First-principles data

AlRuO4 (space group P21/c), interstitial As; DFT (r2SCAN); net cell magnetic moment change ΔM for one added As atom: 1 Bohr magnetons